At the DD-r2SCANH with spin-orbit coupling level, Zr3Sn7O20 (Cmmm) shows a DD-r²SCANH Eg(min. direct) − Eg(fundamental) of 0.00 eV. According to DFT-HSE06, ZnCu2SiSe3S (#8) has a theoretical energy gap of 1.82 eV. At the Meep, on r2SCAN level, full-Heusler SnHfCo2 shows a polarization extinction ratio (PER) of the wire grid at 365 nm of 51.7 dB and a transmission of the wire grid at 365 nm of 59 %. At the G₀W₀@r2SCAN, before the exciton level, In2CdGeN4 (#121) shows a theoretical QP gap Eg (G₀W₀, no e–h interaction) of 1.07 eV. At the r2SCAN+rVV10 level, Pb9Cl2O8F16 (#148) shows a compression modulus of 47 GPa. At the rev-vdW-DF2 level, C2F4 (P21/c) shows a heat of formation of -1.20 eV/atom. At the perturbation theory (r2SCAN) level, ZnCd2S3 (#36) (temperature: 600, bands: hse06, carriers: electrons, doping: 19) shows an ion-clamped dielectric constant passed to AMSET of 5.4. At the r2SCAN+rVV10 level, In3Sc7 (#65) (wavelength: 633, thickness: 10) shows a color coordinate b* of 9, a C* value in CIELAB colour space of 10, a solar absorption efficiency of a flat surface of 45 %, a luminous transmittance in daylight (10 nm film) of 36 %, a bandwidth of hyperbolic dispersion of 0.00 eV and a reflectance contrast between polarisations at 633 nm of 12 points.